First-principles data

Compound & Symmetry & Theory & Remark & Formation energy from the elements [eV atom⁻¹] \\
\hline
LaAuGe & P63mc & DFT (PBEsol) & - & -0.90 \\
CsLiAgF6 & P-31c & r2SCAN meta-GGA & - & -1.97 \\
PbH4 & I-43m & SCAN+rVV10 & - & 0.49 \\
Nb2MnCu9 & P4/mmm & DFT (PBEsol) & not the ground state & 0.28 \\
LiVS2 & C2/m & DFT (PBEsol) & - & -1.18 \\
RhCo7 & P-6m2 & r2SCAN meta-GGA & - & 0.00 \\
TiNiGe4 & F222 & MS1 & doubtful: it includes the strain energy of another functional's geometry & -0.12 \\
Ta8V3CrIr4 & Pm-3m & DFT (PBEsol) & - & -0.35 \\
triclinic CaGe2O5 & - & SevenNet-0 (machine-learned potential) & - & -2.12 \\
MnPt2Sn & Fm-3m & RPA@PBEsol & doubtful: it includes the strain energy of another functional's geometry & -0.51 \\
Ru2NiSnSi2 & P4/mmm & r2SCAN meta-GGA & - & -0.31 \\
In2GaTeSe2 & Cm & PET-OMat-S+D3(BJ) (machine-learned potential) & - & -0.42 \\
Zr2Pt7 & C2/m & r2SCAN meta-GGA & doubtful: it includes the strain energy of another functional's geometry & -0.80 \\
PbAl2ZrO6 & R32 & DFT (PBEsol) & - & -2.64 \\
AlIn3N3As & Pm & PET-OMAD-S (machine-learned potential) & doubtful: it includes the strain energy of another functional's geometry & -0.17 \\
MoCu3RuNi3 & Amm2 & r2SCAN meta-GGA & - & 0.19 \\